DFT results

Formula  Functional  Remark  Contact angle [degrees]
Pt(111) on C(001) (diamond structure)  r2SCAN+rVV10  this method failed its lab check  29